At the DFT-r2SCAN level, carbon incorporated on the silicon sublattice in rhodium silicide (Pnma) (remark: not checked against measurements) shows a formation energy relative to that of C's most stable site (extreme Rh-rich limit, where a native defect costs no energy) of 0.00 eV, a formation energy relative to that of C's most stable site (extreme Si-rich limit, where a native defect costs no energy) of 2.62 eV and a formation energy relative to that of C's most stable site (chemical potentials midway between their two extremes) of 0.01 eV. According to transition-state theory on r2SCAN+rVV10, tricarbonyl(trimethylenemethane)ruthenium adsorbed on a full inhibitor layer of thiophene (bound by thiophene → C4H4S*; 2.5 per nm²), less one molecule per cell, on bare ruthenium(0001) (1.57 nm² supercell, gas pressure 10 Pa) (remark: not checked against measurements; it binds more strongly between the inhibitors; with estimated vibrations) has a log10 of the equilibrium fractional coverage by the intact molecule, ignoring reactions (250 °C) of -6.3. According to r2SCAN+rVV10//rev-vdW-DF2, TiN adsorbed on N/Ti-terminated TiN(100) (remark: the same calculation in rev-vdW-DF2 missed its lab check) has a formation energy (against Ti(s), NH3(g) and H2(g)) of 1.11 eV. At the DFT-r2SCAN level, an O atom (bonded to 4 In; 2.79 Å from the defect) at an O vacancy holding one H (charge -1; as H on metal; the missing O was bonded to 2 In and 2 Ga; nearest metals Ga at 2.0 Å, In at 2.2 Å, In at 2.4 Å, Ga at 2.5 Å and Ga at 3.3 Å) in amorphous In-Ga oxide (In:Ga = 3:1) (remark: such values missed their lab check; a learned potential made the glass; it may ionize in a larger cell; metals trap two of the electrons, and in HSE06 such forms are almost never as stable as charge +1; includes a lasting rearrangement of the glass) shows a quadrupole coupling C_Q of ¹⁷O of 0.89 MHz and a field-gradient asymmetry η of 0.35. At the DFT-HSE06 level, F-for-Se substitution in a freestanding 2H-phase WSe2 monolayer (remark: a charge is only barely stable; such values missed their lab check) shows a transition level above valence band (0/-1) of 1.98 eV, a transition level below conduction band (0/-1) of 0.10 eV and a transition level relative to the vacuum level (0/-1) of -3.49 eV. At the r2SCAN ΔSCF on r2SCAN+rVV10 geometries level, a C atom (bonded to 2 H and 2 C; one of 2 alike) of intact adsorbed BuOH on bare Cu(111) (coverage 1.14 per nm²) (remark: its lab check passed, but had no case like this; the hole is probably overscreened in this small cell) shows a core-level C 1s binding energy (from the Fermi level, calibrated to one measured line) of 284.82 eV. According to ωB97M-V/C-PCM//B3LYP-D4, hydrolysis of the Ge–Ge bond in the SiGe cluster model Ge(GeH3)(SiH3)(OH)-GeH3 in aqueous solution (in neat water with 3 additional explicit waters, direct route without adduct formation) (remark: this method missed its lab check; ωB97M-V's barriers for Ge and SiGe are far above those from measured etch rates) has a Gibbs energy barrier at 25 °C (largest rise from the reactants or any minimum reached first) of 148.7 kJ/mol and a log10 of the Eyring rate per bond in s⁻¹ (25 °C, in pure water) of -13.3. At the HSE06 on r2SCAN geometries level, an In atom (bonded to 6 O at 2.09 to 2.28 Å) in low-density a-InGaZnO4 (ρ = 5.24 g/cm³) (pristine structure from quench run 6) (remark: such values missed their lab check, which had only other elements; a learned potential made the glass) shows a quadrupole coupling C_Q of ¹¹⁵In of -203 MHz. According to ωB97M-V//ωB97X-D3(BJ), the formation of RuH(NH2)(tmm)(CO)2 from Ru(tmm)(CO)2 and NH3 via gas-phase oxidative addition (tmm: trimethylenemethane) (remark: this method missed its lab check on activation energies) has an activation enthalpy at 298 K (from separated reactants, singlet path) of 94.7 kJ/mol. According to LAK on r2SCAN geometries, an O atom (bonded to 1 In and 2 Ga at 1.84 to 2.18 Å) in amorphous oxide of In and Ga in the atomic ratio 2:1 (pristine structure from quench run 1) (remark: such values missed their lab check; a learned potential made the glass) has a quadrupole coupling C_Q of ¹⁷O of 3.61 MHz. At the detailed balance with unit sticking on r2SCAN+rVV10//rev-vdW-DF2 level, AlBr on Mo(110) (remark: the same calculation in rev-vdW-DF2 missed its lab check on binding energies; some starts fell apart, so it may be short-lived) shows a log10 of the desorption rate constant in s⁻¹ (200 °C) of -17.7, a log10 of the desorption rate constant in s⁻¹ (300 °C) of -11.9 and a log10 of the desorption rate constant in s⁻¹ (400 °C) of -7.8. At the transition-state theory on ωB97M-V//PBE0-D3(BJ) level, the gas-phase reaction SeH(hmds) → Se + SiMe3(NHSiMe3) (hmds: bis(trimethylsilyl)amido) (remark: not checked against measurements; the products need a change of spin) shows a log10 of the high-pressure rate constant in s⁻¹ (200 °C) of -3.2, a log10 of the high-pressure rate constant in s⁻¹ (300 °C) of -0.3 and a log10 of the high-pressure rate constant in s⁻¹ (400 °C) of 1.6.